Formula, Space group, Case, Theory, Remark, Result, measured
tetragonal FeCu, P4/mmm, -, MACE-MPA-0 (machine-learned potential), -, lowest optical phonon at the zone centre (negative if imaginary) 163.8 cm⁻¹, -
rhombohedral Sr2LaRuO6, R-3, "neutral La on the Sr site, supercell size: 30 atoms", HSE06 hybrid DFT, "not the ground state; doubtful: the step to a band edge, which was taken from another method's bands, may not hold here", theoretical gap between filled and empty levels 0.000 eV, -
InAlSbAs, P3m1, -, SevenNet-0 (machine-learned potential), -, elastic constant C44 16.39 GPa; Poisson's ratio (Hill average) 0.341; longitudinal speed of sound in a polycrystal 3.890 km/s; transverse speed of sound in a polycrystal 1.910 km/s; elastic Debye temperature 205.7 K, -
hexagonal ThNiIn, P-62m, "(10-10) face, 18.8 Å slab", r2SCAN meta-GGA, -, mean distance to the nearest neighbour 2.799 Å; distance between the film's outermost nuclei 17.54 Å; shortest distance between two atoms 2.619 Å, -
orthorhombic ScBi3O4Se2, Amm2, -, DFT (PBEsol), -, mean electron effective mass 0.55 m_e, -
HfWVC3, P3m1, -, DFT (PBE), -, bulk modulus 290 GPa, -
Sc2GaAlO6, R3, "neutral Al vacancy, 40-atom cell", LAK, -, net spin moment of the cell 3 μB; largest spin moment on one atom 0.521 μB, -
rhombohedral BiAlO3, -, "Sn substitutional on Bi, site fraction 1/8", DFT (PBEsol), -, substitution energy 0.67 eV, -
tetragonal ScVMnCo, P4mm, "(110) face, 6.2 Å slab", MACE-MPA-0 (machine-learned potential), -, surface energy 1.69 J/m2, -
monoclinic Ta2Mo2S7Te, Cm, "As substitutional on S (site 1 of 7), doped with 7.14% arsenic", DFT-LDA, -, density of states within about 0.4 eV of the Fermi level 0.481 states/eV per atom, -
LaTaO4, Cmc21, "(010) surface, 22.5 Å film", DFT (PBE), -, mean distance to the nearest neighbour 2.037 Å; distance between the film's outermost nuclei 20.69 Å; shortest distance between two atoms 1.881 Å, -
orthorhombic Hf2ZrTiO8, Pmm2, -, HSE06 hybrid DFT, -, theoretical widest gap near the Fermi level 4.982 eV; theoretical gap between filled and empty levels 4.982 eV, -
MoCo3, Pm-3m, "(111) surface, 8.2 Å film", DFT (PBE), -, density of states within about 0.2 eV of the Fermi level 1.143 states/eV per atom; spin polarisation near the Fermi level -33.28 %; largest spin moment on one atom 0.607 μB, -
monoclinic NiCu5, P2/m, "(001) face, 12.5 Å slab", EAM (force field), -, surface energy 1.46 J/m2, -
orthorhombic ordered Mg0.5Zn0.5O, Cmmm, "(100) face, 11.6 Å slab", SevenNet-l3i5 (machine-learned potential), -, surface energy 2.57 J/m2, -
CoMnCTe, Pmn21, -, SevenNet-l3i5 (machine-learned potential), -, formation energy 0.16 eV/atom, -
orthorhombic SrZn4Cu, Cmmm, -, r2SCAN meta-GGA, -, density of states within about 0.4 eV of the Fermi level 0.423 states/eV per atom, -
triclinic InGa2Al3As2P4, P1, "neutral In on the Al site (site 3 of 3), supercell size: 36 atoms", HSE06 hybrid DFT, -, theoretical widest gap near the Fermi level 2.042 eV; theoretical gap between filled and empty levels 2.042 eV, -
GeSb2SeTe3, -, "neutral Se vacancy in a sheet, 28-atom cell, from the pure elements", PET-MAD-S 1.6 (machine-learned potential), -, formation energy 1.47 eV, -
rhombohedral CdPbSTe, R3m, -, r2SCAN meta-GGA, -, lattice constant a 4.253 Å; lattice constant c 20.81 Å, -
tetragonal TiNbO4, P-42_1m, "neutral missing O atom (next to 1 Nb and 2 Ti), relative to the pure elements, supercell of 24 atoms", MACE-MPA-0 (machine-learned potential), -, formation energy 5.12 eV, -
K2WBr6, Fm-3m, -, DFT (PBE), -, density 4.184 g/cm³; mean distance to the nearest neighbour 2.806 Å; lattice constant a 10.56 Å; mean distance from Br to its nearest neighbour 2.541 Å, -
TiAs2, Pnnm, "(010) surface, 9.8 Å film", DFT (PBEsol), -, density of states within about 0.2 eV of the Fermi level 0.698 states/eV per atom, -
α-cristobalite SiO2, P41212, "(001) surface, 10.6 Å film", r2SCAN meta-GGA, -, surface energy 2.21 J/m2, SiO2 (phase not stated): mean surface energy 0.307 J/m² (silica)
wurtzite InP, -, "neutral missing In atom, supercell size: 36 atoms", DFT (PBE), -, mean outward shift of the defect site's first shell of neighbours -0.129 Å; largest shift of a host atom 0.160 Å, -
tetragonal CoPtNi, I4mm, -, DFT (PBEsol), -, density of states within about 0.4 eV of the Fermi level 1.185 states/eV per atom; spin polarisation near the Fermi level -57.25 %; largest spin moment on one atom 1.815 μB, -
HfSTe, P-6m2, "Sb substituting for S, 1 in 8", vdW-DF2, -, density of states within about 0.4 eV of the Fermi level 0.416 states/eV per atom, -
orthorhombic IrNiGeSi, Pmc2_1, "(010) face, 5.9 Å slab", rev-vdW-DF2, doubtful: it includes the strain energy of another functional's geometry, surface energy 2.71 J/m2, -
orthorhombic NiGe, -, "(100) face, 5.4 Å slab", MACE-MPA-0 (machine-learned potential), -, surface energy 1.41 J/m2, -
orthorhombic Ag2Se, P2_12_12_1, "(100) face, 4.5 Å slab", DFT (PBEsol), -, surface energy 0.34 J/m2, -
trigonal ordered Mg0.5Zn0.5Se, P3m1, "(11-20) face, 4.1 Å slab", DFT (PBE), -, ionization energy 6.09 eV, -
orthorhombic In2GaSb3, Imm2, "(010) face, 6.9 Å slab", PW91, -, surface energy 0.44 J/m2, -